First-principles data

SnSb in P4/mmm, tetragonal | PW91 (remark: doubtful) | mean carrier speed at the Fermi energy 11.29 10⁵ m/s
Mo3Se5S in Cm | PBE+D3(BJ) | reciprocal of the direction-averaged inverse hole effective mass 0.857 m₀ | E<sub>mix</sub> (ref. MoSe<sub>2</sub> and MoS<sub>2</sub>, both R3m) 0.172 meV per atom
In<sub>3</sub>GaSe<sub>3</sub>S in P3m1, trigonal, Ge<sub>Ga</sub> center, 1 out of 4 | DFT-LDA (remark: doubtful: the moment doesn't fit the electron count, so bands are partly filled on this k-mesh) | total magnetization of the cell 0.761 Bohr magnetons | maximum local spin moment 0.098 Bohr magnetons
ordered Ge<sub>0.5</sub>Si<sub>0.5</sub>O<sub>2</sub> in P2<sub>1</sub>, monoclinic, (001) face, 21.4 Å thick film | DFT (PBE) | ionization potential (IP) 8.07 eV
In<sub>2</sub>GaSb<sub>3</sub> in P3m1, trigonal | AM05 | polycrystalline shear modulus in the Voigt-Reuss-Hill approximation 23.64 GPa | polycrystalline Young's modulus (Hill) 59.97 GPa | elastic modulus C<sub>11</sub> 77.50 GPa | elastic modulus C<sub>12</sub> 27.05 GPa | elastic modulus C<sub>13</sub> 23.46 GPa | elastic modulus C<sub>33</sub> 85.38 GPa
Ti<sub>3</sub>Mo<sub>4</sub> in C2/m, monoclinic, (110) face, 12.7 Å thick film | optB88-vdW | mean density of states in a window of roughly ±0.2 eV centred on E<sub>F</sub> 1.192 states/eV per atom
MgCdZn2S4 in P3m1, (11-20) surface, 5.9 Å film | PET-OMAD-S (machine-learned potential) | surface energy σ 0.47 J/m²
ScGaS<sub>3</sub> in P3m1, trigonal | hybrid DFT (HSE06) | computed band-gap energy 2.33 eV
beta-TaNO, (001) face, 10.3 Å thick film | DFT (PBE) | surface energy σ 1.56 J/m²
α-PbO2-type SnO<sub>2</sub> in Pbcn, orthorhombic, (100) face, 9.6 Å thick film | DFT (PBEsol) | surface energy σ 1.78 J/m²
ordered GaP<sub>0.5</sub>As<sub>0.5</sub> in R3m, rhombohedral, S<sub>As</sub> center (site 2 of 2), 1 out of 8 | DFT (PBE) (remark: doubtful: it includes the strain energy of another functional's geometry) | ΔE<sub>sub</sub> 0.17 eV
zinc-blende Si<sub>0.5</sub>Ge<sub>0.5</sub> in F-43m, cubic | PET-OMAD-S (machine-learned potential) | atomic volume 21.2 Å³/atom